DFT results

[r2SCAN+rVV10] Mo(110) (clean), band of the antisymmetric C-H stretch of CH3 bonded to In (2 modes per cell) at the reacting site after the step InMe3 → InMe2* + Me*, 1.1 nm² cell (remark: not checked against measurements; the product may have lower forms): infrared intensity (per cell, field normal to the surface) = 0.4 km/mol
[DFT (PBEsol)] a-InGaZnO4 surface at a coverage of 6.9 OH/nm², band of the In-O stretch of O bonded to two Ga and In (mixed with the Ga-O stretch of O bonded to two Ga and In; skeletal bend at Ga bonded to five O; one mode per cell) at the reacting site before the step O-GaMe2* + H2O → O-GaMe(OH)* + CH4 (earlier: GaMe3 binds at O-H and loses Me as CH4), 1.2 nm² cell (remark: not checked against measurements; one small patch, and a learned potential made the glass; noisy force constants; rough, from few k-points): infrared intensity (per cell, summed over both in-plane directions) = 75 km/mol
[DFT (PBEsol)] Si(111) with each topmost Si atom capped by a single H, band of the torsion of CH3 bonded to N (mixed with the Hf-N stretch of N bonded to two C and Hf; torsion of CH3 bonded to C; one mode per cell) at the reacting site after the step Si-H* + Hf(NEtMe)4 → Si-Hf(NEtMe)3* + HNEtMe, 1.2 nm² cell (remark: not checked against measurements; the product may have lower forms): infrared intensity (per cell, field normal to the surface) = 0.1 km/mol
[DFT (PBEsol)] α-cristobalite SiO2(101) with 4.9 single silanols per nm², band of the torsion of OH bonded to Si (one mode per cell) at the reacting site after the step O-Ru(C5H5)* + H2O → O-Ru(OH)* + CpH (earlier: RuCp2 binds at O-H and loses Cp as CpH), 1.6 nm² cell (remark: not checked against measurements; the product may have lower forms): infrared intensity (per cell, field normal to the surface) = 0.1 km/mol
[DFT (PBEsol)] OH-covered monoclinic HfO2(-111) (2.3 terminal OH nm⁻², 2.3 bridging OH nm⁻²), band of the bend of OH bonded to two Hf (the lower in wavenumber of 2 such; 2 modes per cell) at the reacting site before the step O-H* + MoOCl4 → O-MoOCl3* + HCl, 1.3 nm² cell (remark: not checked against measurements; other bonds also changed, which the equation doesn't show): infrared intensity (per cell, field normal to the surface) = 43 km/mol
[r2SCAN+rVV10] β-phase Si3N4 (0001) surface with areal densities of 6.0 NH2/nm² and 6.0 NH/nm², band of the antisymmetric Si-C stretch of CH3 bonded to Si (mixed with the rock of CH3 bonded to Si; skeletal bend at Si bonded to two C and two N; the higher in wavenumber of 2 such; one mode per cell) at the reacting site after the step N-H* + SiMe3(NMe2) → N-SiMe2(NMe2)* + CH4, 1.5 nm² cell (remark: not checked against measurements; the product may have lower forms): infrared intensity (per cell, field normal to the surface) = 9.5 km/mol
[DFT (PBEsol)] Ru(0001) (clean), band of the antisymmetric stretch of H bonded to Ru and Si (mixed with the bend of SiH bonded to three Ru; symmetric stretch of H bonded to Ru and Si; one mode per cell) at the reacting site before the step SiH3* → SiH2* + H* (earlier: SiH4 dissociates at its bond to H), 1.0 nm² cell (remark: not checked against measurements; other bonds also changed, which the equation doesn't show): infrared intensity (per cell, field normal to the surface) = 3.6 km/mol
[rev-vdW-DF2] Ir(111) (clean), band of the symmetric Ir-C stretch of C bonded to three Ir and O (mixed with the skeletal bend at Ir bonded to C and 9 Ir; skeletal bend at Ir bonded to C, Co and 9 Ir; one mode per cell) at the reacting site after the step CoCp(CO)2 → Co(C5H5)(CO)* + CO*, 1.0 nm² cell (remark: not checked against measurements; the product may have lower forms): infrared intensity (per cell, field normal to the surface) = 0.1 km/mol
[rev-vdW-DF2] surface-hydroxylated α-Al2O3(0001) with bridge-bonded OH at an areal density of 15.3 nm⁻², band of the bend of OH bonded to two Al (the highest in wavenumber of 3 such; one mode per cell) at the reacting site before the step O-SiMe3* + AlMe3 → O-AlMe2* + SiMe4 (earlier: SiMe3(NMe2) binds at O-H and loses NMe2 as HNMe2), 1.4 nm² cell (remark: not checked against measurements): infrared intensity (per cell, field normal to the surface) = 56 km/mol